V2TiHfO8 [Pm] by LDA+U (remark: doubtful: it includes the strain energy of another functional's geometry) -> energy of mixing from TiVO4 and HfVO4 in the Pmc21 structure 0.447 meV/atom